Simulation summary

Calculations on Cu_Al at the Σ3 (112)[11̄0] STGB in CsCl-type NiAl (ground-state solute position, one solute per 0.80 nm² of boundary) with r²SCAN yield a shortest Cu-Al distance from the solute of 2.44 Å, a shortest Cu-Ni distance from the solute of 2.47 Å, a Bader charge on the Cu solute atom of -0.33 e and a V_Voronoi of the Cu solute of 12.1 Å^3.

With ωB97M-V without VV10//ωB97X-D3(BJ), we obtain for gaseous Al2Me6 (name: trimethylaluminium dimer) (remark: not checked against measurements) a mean static electronic polarisability of 19.0 Å^3.